First-principles data

r2SCAN gives potassium pentachloronitrosylruthenate(II) (K2RuONCl5) (Pnma) a bulk modulus B of 16 GPa.

r²SCAN+rVV10 gives Mg3(PO4)2·8H2O (C2/m) a bulk modulus B of 52 GPa.

r²SCAN+U+rVV10 predicts that (O2)Mn2F9 (C2/c) has a bulk modulus B of 32 GPa.

r2SCAN gives SrAu2 (P6/mmm) a bulk modulus B of 59 GPa.

r2SCAN gives V7Mo3Cr2 (I4/mmm) a bulk modulus B of 161 GPa.

r2SCAN predicts that MgZrPd4Zn2 (P4/mmm) has a bulk modulus B of 141 GPa.

r2SCAN predicts that ScRhIn5 (P4/mmm) has a bulk modulus B of 83 GPa.

r2SCAN predicts that Ni3Rh2Ir2 (C2/m) has a bulk modulus B of 266 GPa.

r2SCAN gives Sc3Au4Al7 (C2/m) a bulk modulus B of 114 GPa.

r2SCAN predicts that Mo8Mn (I4/mmm) has a bulk modulus B of 239 GPa.

r2SCAN predicts that rubidium calcium niobate (RbCa2Nb3O10) (P4/mmm) has a bulk modulus B of 100 GPa.

r2SCAN predicts that Y3Ga3AlGe2 (P-62m) has a bulk modulus B of 76 GPa.

r²SCAN+rVV10 gives SiH3I (P2_1/c) a bulk modulus B of 8 GPa.

r2SCAN gives YNi4Cu (Cmmm) a bulk modulus B of 155 GPa.

r²SCAN+rVV10 gives Ta4Pd3Te16 (C2/m) a bulk modulus B of 37 GPa.

r2SCAN predicts that Mg3AuZn2 (Cmmm) has a bulk modulus B of 67 GPa.

r2SCAN gives Zr2TiGe2 (P4/mbm) a bulk modulus B of 134 GPa.

r2SCAN gives BaPd3Sn2 (P6mm) a bulk modulus B of 85 GPa.

r2SCAN gives NbNiP (Pnma) a bulk modulus B of 234 GPa.

r²SCAN+U gives SrY3Fe4O12 (Pm) a bulk modulus B of 182 GPa.

r²SCAN+rVV10 predicts that Ba2BiInS5 (Cmc2_1) has a bulk modulus B of 46 GPa.

r2SCAN gives WSb2O6 (P-1) a bulk modulus B of 54 GPa.

r2SCAN gives Y2Ni3ZnGe4 (P-4m2) a bulk modulus B of 122 GPa.

r2SCAN gives Mn(O2)2 (P2/m) a bulk modulus B of 71 GPa.